Computed values

HfZn2O4 (C2/m), +0.5% biaxial strain in the (010) plane | PBEsol (remark: without LO-TO splitting) | highest-frequency Γ mode without LO–TO splitting: 717 cm-1
PtCu2 (C2/m) | SevenNet-0 (machine-learned potential) (remark: without LO-TO splitting) | highest-frequency Γ mode without LO–TO splitting: 216 cm-1
In5Ga2As3Bi4 (R3m) | r²SCAN (remark: without LO-TO splitting) | highest-frequency Γ mode without LO–TO splitting: 232 cm-1
Cd3HgO4 (Pmmm), +3% uniaxial strain along [010] | PBEsol (remark: without LO-TO splitting) | highest-frequency Γ mode without LO–TO splitting: 399 cm-1